DFT results

| compound | symmetry | system | functional | remark | result |
|---|---|---|---|---|---|
| MnCr2Se4 | P-1 | -3% biaxial strain in the (001) plane | WC | - | largest atomic spin magnetic moment 3.700 μB |
| alpha-AuO2F6 | - | - | SCAN+rVV10 | - | largest atomic spin magnetic moment 0.449 μB |
| rhombohedral NiF3 | R-3c | - | r2SCAN+SOC | - | largest atomic spin magnetic moment 0.953 μB; maximum magnitude of the site-projected orbital moment 0.030 μB |
| Ca5VO6 | C2/m | - | r2SCAN+D3(BJ) | not the ground state | largest atomic spin magnetic moment 2.417 μB |
| Rb2MnBr4 | I4/mmm | - | HSE06 | not the ground state | largest atomic spin magnetic moment 4.678 μB |
| CsRbNiO2 | Cmcm | - | LDA | - | largest atomic spin magnetic moment 1.086 μB |
| NiC2N2SeS | Cm | -1.5% uniaxial strain along [010] | r2SCAN+SOC | - | largest atomic spin magnetic moment 1.431 μB; maximum magnitude of the site-projected orbital moment 0.072 μB |
| LiRuF6 | P312 | +2% biaxial strain in the (11-20) plane | BLYP | - | largest atomic spin magnetic moment 2.058 μB |
| vanadium ditelluride | R3m | - | HSE06+D3(BJ) | - | largest atomic spin magnetic moment 1.340 μB |
| MnZnS2 | P-4m2 | - | B1WC | - | largest atomic spin magnetic moment 4.247 μB |
| Mg2Sc2MoWO8 | C2/m | - | r2SCAN+D3(BJ)-ATM | not the ground state | largest atomic spin magnetic moment 1.567 μB |
| manganese hexafluorozirconate | R-3 | - | r2SCAN | - | largest atomic spin magnetic moment 4.443 μB |
| Ir2CrGaO8 | Immm | - | HSE06 | doubtful | largest atomic spin magnetic moment 2.715 μB |
| CoSnCl5F | P1 | at 0.5 GPa | PBEsol+U | - | largest atomic spin magnetic moment 2.703 μB |
| NaGdSe2 | R-3m | -2.4% biaxial strain in the (0001) plane | PBEsol0 | - | largest atomic spin magnetic moment 7.028 μB; energy relative to the unstrained structure 9.766 meV/atom; avg. in-plane stress (+ = tension) -2.632 GPa |
| Hf2ZrVN4 | P4mm | - | v2-sregTM | not the ground state; doubtful | largest atomic spin magnetic moment 1.719 μB |